{"formula": "tetragonal CuMgZr2", "sg": "P4mm, #99", "xc": "r²SCAN", "density [g/cm³]": 5.632, "average nearest-neighbour interatomic distance [Å]": 2.863, "a [Å]": 3.160, "unit-cell edge length c [Å]": 7.980, "mean distance between the copper site and the 8 closest atoms [Å]": 2.788}
{"formula": "tetragonal zinc aluminum sulfide", "sg": "P-42m, #111", "xc": "HSE", "density [g/cm³]": 2.830, "average nearest-neighbour interatomic distance [Å]": 2.281, "a [Å]": 5.176, "unit-cell edge length c [Å]": 5.422, "mean distance between the zinc site and the 4 closest atoms [Å]": 2.351, "observed": "ZnAl2S4 (wurtzite, P63mc): density 2.65 g/cm³ (experimental density)"}